Compound & Symmetry & Method & Result & experimental value \\
\hline
Ca3NiCu2 & Cmcm & DFT-PBE & ρ 3.63 g/cm3; energy relative to competing phases 6 meV per atom; cohesive energy 3.07 eV/atom; total density of states (TDOS) at EF 0.55 per eV per atom & - \\
intermetallic LuCoGa₅ & P4/mmm & DFT (r2SCAN) & ρ 8.45 g/cm3; energy relative to competing phases -24 meV per atom; cohesive energy 3.75 eV/atom; total density of states (TDOS) at EF 0.25 per eV per atom & - \\
YZnAsO & P4/nmm & DFT (r2SCAN) & ρ 5.91 g/cm3; energy relative to competing phases -27 meV per atom; cohesive energy 4.86 eV/atom & - \\
ThZnPN & R-3m & DFT (r2SCAN) & ρ 7.80 g/cm3; cohesive energy 5.25 eV/atom & - \\
thallium lanthanum oxide TlLaO₂ & R3̄m & DFT (r2SCAN) & ρ 8.08 g/cm3; energy relative to competing phases 110 meV per atom; cohesive energy 5.36 eV/atom & - \\
zinc aluminum telluride (ZnAl₂Te₄) & Pmn2₁ & DFT-PBEsol & ρ 5.00 g/cm3 & ZnAl2Te4 (defect chalcopyrite, I-4): density 4.95 g/cm³ (structure uncertain) \\
lithium zirconium nitride (Li₂ZrN₂) & P3̄m1 & DFT (r2SCAN) & ρ 4.38 g/cm3; energy relative to competing phases -114 meV per atom; cohesive energy 5.00 eV/atom & - \\
monoclinic potassium hexachlorotellurate & - & r²SCAN+rVV10 & ρ 2.72 g/cm3; energy relative to competing phases -60 meV per atom; cohesive energy 2.88 eV/atom & K2TeCl6 (phase not stated): density 2.645 g/cm³ \\
intermetallic Pt₂In₂Sn & P6₃/mmc & DFT (LDA) & ρ 12.01 g/cm3; total density of states (TDOS) at EF 0.30 per eV per atom & - \\
K2MoO4 & Fddd & DFT-PBEsol & ρ 2.94 g/cm3 & K2MoO4 (monoclinic, C2/m): density 3.105 g/cm³ (X-ray powder diffraction) \\
AlGeNaO₈Ti₂ & Cm & DFT (r2SCAN) & ρ 4.08 g/cm3; energy relative to competing phases 31 meV per atom; cohesive energy 5.94 eV/atom & - \\
lithium mercury cadmium chloride Li₈HgCd₃Cl₁₆ & Pm & DFT (r2SCAN) & ρ 3.24 g/cm3; energy relative to competing phases 34 meV per atom; cohesive energy 3.00 eV/atom & - \\